Simulation summary

* antipolar orthorhombic (Pbca) ZrO2 with N on 3.12% of the anion sites and compensating vacancies on 1.56% of the O sites, clamped to the polar phase's (001) plane at -2% biaxial strain, in its own lowest orientation, Zr32O61N2 cell: DFT-r2SCAN (remark: not checked against measurements) energy difference from the polar Pca2_1 film, E − E_film(Pca2_1) -38.0 meV per formula unit
* homogeneous gas reaction in which RuCl₄ and AlI₃ swap ligands to yield RuCl₃I and AlClI₂: r2SCAN-D4//ωB97X-D3(BJ) (remark: not checked against measurements; a ground state's spin is unsure) TS enthalpy at 298 K relative to separated reactants (singlet pathway, step 2 of 2) -84.3 kJ mol⁻¹
* ordered Hf₀.₅Zr₀.₅O₂ [Pc], W at the Hf position next to a Zr-site vacancy, polar orthorhombic phase, Hf and Zr in alternate (001) planes, charge -3, spin 1/2, about C1 symmetry, nucleus: O with 1 W at 2.06 Å, 1 Hf at 2.07 Å and 1 Zr at 2.16 Å, 2.06 Å from the atom with the most spin: PBEsol on HSE06 geometries a_iso(¹⁷O) -2.07 MHz, anisotropic ¹⁷O hyperfine coupling constant b (A∥ = a + 2b) -4.99 MHz, ¹⁷O C_Q 2.46 MHz, Voronoi spin population of the atom 0.047 electrons
* O interstitial near the interfaces of a Hf₀.₅Zr₀.₅O₂/SiO₂/Si(001) gate stack, 2.6 Å into the amorphous SiO2 from interface 4, the lower (001) face of Si against SiO2, bonded to 1 O + 1 Si at charge 0: TASK (remark: one site in one model; shallow levels aren't counted) Fermi-level-independent charge state within the band gap of Si 0.00 e
* polar Pca2₁ phase of HfO₂ with 6.25 cat.% Er and compensating vacancies on 1.56% of O sites, (001) film, 0% biaxial strain, one Hf₃₀Er₂O₆₃ SQS, lowest-barrier unconstrained switching path found, 32 f.u.: r2SCAN+rVV10 (remark: 4f levels left out) transition-state cell volume normalised by the number of cation sites 33.55 Å3, theoretical energy gap (at the transition state) 4.12 eV
* (101) surface of α-cristobalite SiO₂ with a single-silanol density of 4.9 nm⁻², surface O atom (bonded to Si, and to V of the adsorbate; level with the adsorbate-free surface's top heavy atom) beside the adsorbed product of the step O-VOCl2* + H → O-VOCl* + HCl (earlier: VOCl3 binds at O-H and loses Cl as HCl), areal coverage of 0.61 per square nanometer: r2SCAN ΔSCF on r2SCAN+rVV10 geometries (remark: its lab check passed, but had no case like this; the product may have lower forms) O 1s core-level binding energy (CLBE, from the surface's pre-adsorption vacuum level, aligned to one measured peak) 536.95 eV, O 1s core-level shift with respect to the substrate line -1.02 eV, O 1s XPS shift due to initial-state effects, measured from the substrate's own peak -0.26 eV, O 1s XPS shift due to final-state effects, measured from the substrate's own peak -0.76 eV
* the reaction CH3C* → CH3* + C* on Si/Ti-terminated Ti5Si3(0001): harmonic transition-state theory on rev-vdW-DF2 (remark: this method missed its lab check on barriers; the program warned about an electronic state; an adsorbed atom has sunk below the surface; the barrier may be far too high, as the top wasn't joined to the reactant; no saddle, as the path falls straight to the products) log10(k_rev/s⁻¹) at 300 °C, per site at unit coverages -20.5
* amorphous InGaZnO₄ quenched at 3 K/ps, O atom (bonded to 1 In and 3 Zn; 2.66 Å from the defect) at interstitial H (charge +1; as a hydroxyl; nearest metals Ga at 2.4 Å, Zn at 2.5 Å, In at 2.6 Å, In at 3.1 Å and Zn at 3.1 Å): DFT-r2SCAN (remark: not checked against measurements; a learned potential made the glass; without the cell's charged background, about 0.2 eV higher per unit of positive charge; with the core hole its sign may differ) initial-state O 1s core-level shift (CLS) from the mean O binding energy in the defect-free film -0.03 eV, O 1s binding energy shift without final-state effects, relative to the same atom in the absence of the defect 0.22 eV